Computed values

r2SCAN+rVV10 predicts that a surface O atom (bonded to 3 Hf, and to Si of the adsorbate; 0.5 Å below the adsorbate-free surface's top heavy atom) beside intact adsorbed SiH2(NHtBu)2 on clean m-HfO$_2$(-111) (areal coverage of 0.76 per square nanometer) (remark: at best metastable, as a reacted form is lower) has a minimum O–Hf bond length of 2.21 Å, a length of the longest oxygen–hafnium bond of 2.36 Å and a surface–adsorbate O–Si bond length of 1.74 Å.